Computed values

At the RPBE level, Ga diffusion along the Cu(111)/β-Si<sub>3</sub>N<sub>4</sub>(0001) coincidence interface (periodic interface cell with 9:1 surface cells, 0° between the lattices, Si<sub>3</sub>N<sub>4</sub> strain -0.3% × -0.3%) (remark: the same calculation in r2SCAN missed its lab check; an idealized interface) shows an energy difference between substitutional Ga and the most stable state of Ga there of 0.00 eV, a relative energy of the substitutional Ga–vacancy pair on Cu sites, referenced to the most stable Ga state there of 0.53 eV and an energy of the Ga interstitial/interstitialcy relative to the lowest-energy Ga configuration there of 0.39 eV.